Computed values

Compound & Symmetry & System & Method & Remark & Result \\
\hline
hexagonal SrAu$_2$Ga & P6$_3$/mmc & - & PET-OMAD-S (machine-learned potential) & - & lowest zone-centre optic mode frequency (negative when imaginary) 36.76 cm-1 \\
(11-20) hexagonal MnPtGe surface & P-6m2 & 6.4 Å film & HSE06 & doubtful: it includes the strain energy of another functional's geometry & surface energy per unit area 1.21 J/m² \\
TiV5Sn2 & P-4m2 & neutral Sn vacancy, 32-atom cell & HSE06 & - & electronic density of states near the Fermi level (within about 0.4 eV) 0.709 states/eV per atom \\
Ca2AgZn2P3 & P63/mmc & Ge substituting for P (4-fold site), 1 in 18 & HSE06 & - & substitutional energy 1.43 eV \\
BaIrP & P213 & Sb substituting for P, 1 in 16 & r2SCAN+SOC & doubtful: it includes the strain energy of another functional's geometry & substitutional energy 1.03 eV \\
Sr2TcO4 & - & (001) film, about 13 Å thick, with Ca for the outermost Sr & PBEsol & - & E$_{vac}$ − E$_F$ 2.81 eV \\
orthorhombic manganese tetraborate & Cmcm & tin substituting for boron (SnB) (site 1 of 2), 1 in 16 & PBEsol+DMFT & - & largest paramagnetic-state d-shell local moment at long times 4.887 μ_B; largest equal-time local magnetic moment of any d shell 4.898 μ_B \\
MgPtP & Pmc21 & C substituting for P (site 1 of 2), 1 in 8 & r2SCAN & - & electronic density of states near the Fermi level (within about 0.4 eV) 0.202 states/eV per atom \\
(110) tetragonal TaW$_2$Mo$_4$ surface & I4mm & 4.5 Å film & r2SCAN & - & ⟨d$_{NN}$⟩ 2.558 angstrom; z$_{max}$ − z$_{min}$ of the slab's atomic positions 2.172 angstrom; shortest interatomic distance d$_{min}$ 2.531 angstrom \\
Cd8Se3STe4 & Pm & - & LDA & doubtful: it includes the strain energy of another functional's geometry & formation energy -0.41 eV/atom \\
(001) monoclinic strontium molybdate surface & P2$_1$/c & 7.0 Å film & r2SCAN & - & surface energy per unit area 0.38 J/m² \\
(110) tetragonal IrCo$_2$Ni$_2$Al$_5$ surface & P4mm & 6.1 Å film & r2SCAN & - & ⟨d$_{NN}$⟩ 2.454 angstrom; z$_{max}$ − z$_{min}$ of the slab's atomic positions 4.415 angstrom; shortest interatomic distance d$_{min}$ 2.393 angstrom \\